DFT results

r²SCAN+U predicts that cobalt(II) fluoride in Pbcn has an average cobalt spin moment with its induced spin polarisation included of 3 μB.